Task: estimate the rev-vdW-DF2 result for platinum tin phosphide (Pt$_{5}$SnP) (space group P4/mmm).
Answer: DOS near E$_{F}$ (about ±0.4 eV) 0.373 states/eV per atom

Task: estimate the LDA result for a Ga substitutional on Si (Ga$_{\mathrm{Si}}$) (5-fold site) in thorium iridium silicide (ThIrSi$_{3}$) (space group I4mm) (ε$_{biaxial}$ = -2%, strain plane (001) in the ordered-cell basis, Ga doping level 16.7%).
Answer: DOS near E$_{F}$ (about ±0.4 eV) 0.402 states/eV per atom

Task: estimate the r²SCAN result for a B substitutional on P (B$_{\mathrm{P}}$) (8-fold site) in nickel zirconium phosphide (NiZrP$_{2}$) (space group P4/nmm) (1/16 substitution).
Answer: DOS near E$_{F}$ (about ±0.4 eV) 0.581 states/eV per atom

Task: estimate the GGA-PBEsol result for magnesium manganese phosphide (MgMn$_{6}$P$_{4}$) (space group P-6m2).
Answer: DOS near E$_{F}$ (about ±0.4 eV) 0.819 states/eV per atom, near-E$_{F}$ spin polarization -17.93 % and highest spin moment of any atom 1.756 Bohr magnetons

Q: What does HSE give for a Pb substitutional on Ta (Pb$_{\mathrm{Ta}}$) in hafnium zirconium tantalum silicide (HfZrTaSi$_{6}$) (space group P2) (1/4 substitution)?
A: The DOS near E$_{F}$ (about ±0.4 eV) is 0.254 states/eV per atom.

Q: What does r²SCAN give for Li substituting for Ni in NiCuGa4 (space group Fmmm) (1 in 4)?
A: The DOS near E$_{F}$ (about ±0.4 eV) is 0.383 states/eV per atom.

Q: What does r²SCAN+SOC give for the neutral Nb vacancy (Vac$_{\mathrm{Nb}}$) (site 3 of 3) in niobium vanadium nitride (Nb$_{3}$VN$_{4}$) (space group P3m1) (periodic cell with 32 atoms)?
A: The DOS near E$_{F}$ (about ±0.4 eV) is 0.511 states/eV per atom.

Task: estimate the TM result for a neutral N interstitial (N$_{\mathrm{i}}$) in Ir-Ni-Cu-Al compound Ir$_{2}$NiCu$_{2}$Al$_{3}$ (space group Cmm2) (periodic cell with 32 atoms).
Answer: DOS near E$_{F}$ (about ±0.4 eV) 0.500 states/eV per atom

Task: estimate the r²SCAN result for HfZrTiNi$_{4}$P$_{4}$ (space group Pm) (remark: doubtful: the average over energy may be far from the value at the Fermi level itself, and can even change the other way).
Answer: DOS near E$_{F}$ (about ±0.4 eV) 0.350 states/eV per atom

Q: What does MS-PBEl give for an In substitutional on Mg (In$_{\mathrm{Mg}}$) (next to 4 Mg and 4 Zr) in Mg-Zr-Rh compound Mg$_{2}$ZrRh (space group F-43m) (1/16 substitution)?
A: The DOS near E$_{F}$ (about ±0.4 eV) is 0.771 states/eV per atom.

Task: estimate the GGA-PBEsol result for a Fe substitutional on Ni (Fe$_{\mathrm{Ni}}$) in L12 MnNi$_{3}$ (1/24 substitution).
Answer: DOS near E$_{F}$ (about ±0.4 eV) 1.159 states/eV per atom, near-E$_{F}$ spin polarization 17.11 %, net spin magnetization integrated over the cell 38.22 Bohr magnetons and highest spin moment of any atom 3.052 Bohr magnetons

Q: What does OFR2 give for the Mg-Ga compound MgGa$_{12}$ (space group Im-3)?
A: The DOS near E$_{F}$ (about ±0.4 eV) is 0.373 states/eV per atom.